[r²SCAN] CuAu-I-type MnIr: ΔEf = -0.47 eV atom⁻¹
[r²SCAN+U] LaCoInO5 (space group R3, No. 146): crystallographic density Dx = 6.77 g/cm³, formation energy with respect to competing phases = 78 meV/atom
[r²SCAN+rVV10] TlCd5O(OH)6F5 (space group P1): atomic volume = 11.3 Å^3/atom
[r²SCAN] (110)-oriented TiMnH surface (space group P4/nmm, No. 129): workfunction = 4.24 eV
[r²SCAN] NaTaWN4 (space group Pmn21, No. 31): total magnetic moment per atom = 0.00 μB/atom
[r²SCAN+rVV10] RhSiSb (space group C2/m, No. 12): crystallographic density Dx = 7.36 g/cm³, formation energy with respect to competing phases = 60 meV/atom, cohesive energy Ec = 5.00 eV atom⁻¹, DOS at EF = 0.37 per eV per atom
[r²SCAN+U] CaFeScO4 (space group P4/nmm, No. 129): maximum atomic magnetic moment μ_max = 3.65 μB, magnetisation μ0M = 0.00 T, energy of the lowest non-ferromagnetic order relative to the ferromagnetic state = -105 meV per magnetic atom
[r²SCAN] Y3B2 (space group Pmmm, No. 47): atomic volume = 20.7 Å^3/atom
[r²SCAN] (103)-oriented NdCoSi surface (space group I41md, No. 109): surface energy σ = 1.36 J m-2
[HSE06+D3] NdFeTe3 (space group P4/nmm, No. 129): atomic volume = 27.4 Å^3/atom
[r²SCAN+rVV10] CsAgMoS4 (space group P2), (100) surface: E_vac − E_VBM = 5.66 eV
[r²SCAN+U] MnIn2GaO6 (space group P-6m2) (remark: the magnetic order is undecided): maximum atomic magnetic moment μ_max = 3.23 μB, magnetisation μ0M = 0.00 T
[r²SCAN+rVV10] Mg2TiO3(SeO3) (space group R-3, No. 148), no spin: atomic volume = 11.6 Å^3/atom
[r²SCAN+rVV10] CoInIrS4 (space group C2/m, No. 12): maximum atomic magnetic moment μ_max = 2.30 μB, magnetisation μ0M = 0.00 T, energy of the lowest non-ferromagnetic order relative to the ferromagnetic state = -74 meV per magnetic atom
[r²SCAN] Li6O2(O2) (space group P2/m, No. 10): ΔEf = -1.75 eV atom⁻¹
[r²SCAN+rVV10] AgGaNb2S5 (space group Pmmm): ΔEf = -0.72 eV atom⁻¹